DFT results

Task: estimate the r2SCAN result for In<sub>5</sub>Zn<sub>2</sub>Hf<sub>4</sub> in P2/m.
Answer: In 5p orbital occupancy per atom 2.3 and barycentre of the filled part of the In 5p band referenced to the Fermi energy -3.23 eV

Q: What does r2SCAN give for InAg<sub>15</sub>Mg<sub>4</sub> in P4/mmm?
A: The Ag 4d orbital occupancy per atom is 9.9, the barycentre of the filled part of the Ag 4d band referenced to the Fermi energy is -5.10 eV, the In 5s orbital occupancy per atom is 1.5, the barycentre of the filled part of the In 5s band referenced to the Fermi energy is -5.89 eV, the In 5p orbital occupancy per atom is 2.7 and the barycentre of the filled part of the In 5p band referenced to the Fermi energy is -3.27 eV.

Q: What does r2SCAN give for In<sub>11</sub>Sr<sub>3</sub> in Immm?
A: The In 5s orbital occupancy per atom is 1.2, the barycentre of the filled part of the In 5s band referenced to the Fermi energy is -5.46 eV, the In 5p orbital occupancy per atom is 2.2 and the barycentre of the filled part of the In 5p band referenced to the Fermi energy is -2.94 eV.

Task: estimate the r2SCAN result for SrSbF<sub>7</sub> in P-1.
Answer: Sb 5s orbital occupancy per atom 0.6, centre of gravity of the occupied Sb 5s states with respect to the top of the valence band -7.90 eV, Sb 5p orbital occupancy per atom 0.8, centre of gravity of the occupied Sb 5p states with respect to the top of the valence band -4.80 eV, F 2p orbital occupancy per atom 5.6 and centre of gravity of the occupied F 2p states with respect to the top of the valence band -2.39 eV

Q: What does r2SCAN give for Ni<sub>9</sub>CeSi<sub>2</sub> in I4<sub>1</sub>/amd?
A: The Si 3p orbital occupancy per atom is 3.1 and the barycentre of the filled part of the Si 3p band referenced to the Fermi energy is -4.87 eV.

Task: estimate the r2SCAN+rVV10 result for Ta3SeIBr6 in P3m1.
Answer: Br 4p orbital occupancy per atom 5.2 and centre of gravity of the occupied Br 4p states with respect to the top of the valence band -3.96 eV

Task: estimate the r2SCAN result for Nb<sub>3</sub>Sb<sub>2</sub>Te<sub>5</sub> in I-43m.
Answer: Nb 4d orbital occupancy per atom 4.4, centre of gravity of the occupied Nb 4d states with respect to the top of the valence band -1.94 eV, Sb 5s orbital occupancy per atom 1.7, centre of gravity of the occupied Sb 5s states with respect to the top of the valence band -8.83 eV, Sb 5p orbital occupancy per atom 3.2 and centre of gravity of the occupied Sb 5p states with respect to the top of the valence band -2.64 eV

Task: estimate the r2SCAN result for RbK2Al3F12 in R-3m.
Answer: F 2p orbital occupancy per atom 5.7 and centre of gravity of the occupied F 2p states with respect to the top of the valence band -1.75 eV

Task: estimate the r2SCAN result for AgSnSe2 in P4/mmm.
Answer: Ag 4d orbital occupancy per atom 9.8, barycentre of the filled part of the Ag 4d band referenced to the Fermi energy -3.72 eV, Sn 5s orbital occupancy per atom 1.7, barycentre of the filled part of the Sn 5s band referenced to the Fermi energy -6.39 eV, Sn 5p orbital occupancy per atom 1.9 and Se 4p orbital occupancy per atom 4.6

Q: What does r2SCAN give for Pd<sub>13</sub>Mg<sub>3</sub> in Amm2?
A: The Pd 4d orbital occupancy per atom is 9.4 and the barycentre of the filled part of the Pd 4d band referenced to the Fermi energy is -2.48 eV.

Q: What does r2SCAN+rVV10 give for C<sub>6</sub>H<sub>4</sub>N<sub>2</sub>S<sub>3</sub> in Cc?
A: The S 3p orbital occupancy per atom is 3.8 and the centre of gravity of the occupied S 3p states with respect to the top of the valence band is -3.56 eV.

Q: What does r2SCAN+rVV10 give for SbSeBr in Pnma?
A: The Sb 5s orbital occupancy per atom is 1.9, the centre of gravity of the occupied Sb 5s states with respect to the top of the valence band is -7.91 eV, the Sb 5p orbital occupancy per atom is 2.4, the Se 4p orbital occupancy per atom is 4.4, the centre of gravity of the occupied Se 4p states with respect to the top of the valence band is -2.33 eV and the Br 4p orbital occupancy per atom is 5.4.

Task: estimate the r2SCAN result for InNb(PO4)2(SO4) in Cc.
Answer: P 3p orbital occupancy per atom 1.0, centre of gravity of the occupied P 3p states with respect to the top of the valence band -4.95 eV, S 3p orbital occupancy per atom 1.2, centre of gravity of the occupied S 3p states with respect to the top of the valence band -6.67 eV, O 2p orbital occupancy per atom 4.9 and centre of gravity of the occupied O 2p states with respect to the top of the valence band -2.96 eV

Task: estimate the r2SCAN result for InSr<sub>3</sub>Ge<sub>3</sub> in C2/m.
Answer: Ge 4p orbital occupancy per atom 3.5 and barycentre of the filled part of the Ge 4p band referenced to the Fermi energy -2.28 eV

Q: What does r2SCAN give for AuPtYCa in Amm2?
A: The Y 4d orbital occupancy per atom is 2.0, the barycentre of the filled part of the Y 4d band referenced to the Fermi energy is -2.58 eV, the Pt 5d orbital occupancy per atom is 9.2, the barycentre of the filled part of the Pt 5d band referenced to the Fermi energy is -3.10 eV, the Au 5d orbital occupancy per atom is 9.7 and the barycentre of the filled part of the Au 5d band referenced to the Fermi energy is -5.12 eV.

Q: What does r2SCAN give for Ti2RhAl in F-43m?
A: The Ti 3d orbital occupancy per atom is 2.9, the barycentre of the filled part of the Ti 3d band referenced to the Fermi energy is -1.57 eV, the Rh 4d orbital occupancy per atom is 8.3, the barycentre of the filled part of the Rh 4d band referenced to the Fermi energy is -2.99 eV, the Al 3p orbital occupancy per atom is 2.6 and the barycentre of the filled part of the Al 3p band referenced to the Fermi energy is -2.70 eV.

Q: What does r2SCAN give for Cd<sub>3</sub>CaF<sub>8</sub> in Pm-3m?
A: The Cd 4d orbital occupancy per atom is 10, the centre of gravity of the occupied Cd 4d states with respect to the top of the valence band is -4.63 eV, the F 2p orbital occupancy per atom is 5.8 and the centre of gravity of the occupied F 2p states with respect to the top of the valence band is -1.59 eV.

Task: estimate the r2SCAN result for ScFeCsS<sub>3</sub> in Cmcm.
Answer: Cs 5p orbital occupancy per atom 6.0, centre of gravity of the occupied Cs 5p states with respect to the top of the valence band -9.33 eV, Fe 3d orbital occupancy per atom 6.4, centre of gravity of the occupied Fe 3d states with respect to the top of the valence band -3.77 eV, Sc 3d orbital occupancy per atom 1.7 and S 3p orbital occupancy per atom 4.9

Q: What does r2SCAN give for Nb<sub>2</sub>CdBa<sub>3</sub>O<sub>9</sub> in P-3m1?
A: The O 2p orbital occupancy per atom is 5.1 and the centre of gravity of the occupied O 2p states with respect to the top of the valence band is -1.79 eV.

Q: What does r2SCAN give for LaRhAl4Ge2 in P4/mmm?
A: The La 5d orbital occupancy per atom is 2.2, the barycentre of the filled part of the La 5d band referenced to the Fermi energy is -3.12 eV, the La 4f orbital occupancy per atom is 0.2, the barycentre of the filled part of the La 4f band referenced to the Fermi energy is -1.48 eV, the Rh 4d orbital occupancy per atom is 8.5 and the barycentre of the filled part of the Rh 4d band referenced to the Fermi energy is -3.50 eV.

Q: What does r2SCAN+rVV10 give for UPb<sub>2</sub>K<sub>2</sub>S<sub>6</sub> in C2/m?
A: The U 5f orbital occupancy per atom is 2.7, the centre of gravity of the occupied U 5f states with respect to the top of the valence band is -1.14 eV, the S 3p orbital occupancy per atom is 4.6 and the centre of gravity of the occupied S 3p states with respect to the top of the valence band is -1.73 eV.

Q: What does r2SCAN give for Au<sub>2</sub>FeLa<sub>5</sub> in Pbam?
A: The Au 5d orbital occupancy per atom is 9.5 and the barycentre of the filled part of the Au 5d band referenced to the Fermi energy is -4.91 eV.

Task: estimate the r2SCAN result for antifluorite PbMg<sub>2</sub>.
Answer: Pb 6s orbital occupancy per atom 1.8, centre of gravity of the occupied Pb 6s states with respect to the top of the valence band -9.40 eV, Pb 6p orbital occupancy per atom 4.6 and centre of gravity of the occupied Pb 6p states with respect to the top of the valence band -2.52 eV

Q: What does r2SCAN give for Re<sub>2</sub>SbO<sub>6</sub> in C2/c?
A: The O 2p orbital occupancy per atom is 4.9 and the barycentre of the filled part of the O 2p band referenced to the Fermi energy is -5.68 eV.